## the gas-phase dissociation MnI(CO)⁻ → Mn(CO)⁻ + I
ωB97M-V//ωB97X-D3(BJ) results
remark: not checked against measurements; spin-contaminated
dissociation energy at 0 K: 3.69 eV

## gas-phase V⁻ formation from V(SH)⁻ by SH elimination
ωB97M-V//ωB97X-D3(BJ) results
remark: not checked against measurements
dissociation energy at 0 K: 3.70 eV